Calculated properties

[r²SCAN] MoTiSiC₃ (space group P3m1), neutral molybdenum antisite on the titanium site (site 1 of 2), 48-atom supercell: average outward movement of the atoms coordinating the defect site = -0.048 Å, max. displacement of host atoms = 0.055 Å
[PBEsol] Pd₃Mo (space group I4/mmm), neutral missing molybdenum atom, Mo-rich limit, 36-atom supercell: formation energy E_f = 1.12 eV
[PBEsol] rutile GeO2 (space group P42/mnm), Te substituting for O, 1 in 32: energy of substitution = 8.99 eV
[SevenNet-0+D3(BJ) (machine-learned potential)] MgOsO4 (space group Cmmm): G_VRH = 59.58 GPa, polycrystalline Young's modulus (Hill) = 155.9 GPa, ν_H = 0.308, longitudinal wave speed c_L in a polycrystal = 5.530 km s⁻¹, transverse acoustic velocity v_T in polycrystalline form = 2.912 km s⁻¹, Debye temperature derived from elastic moduli = 436.3 K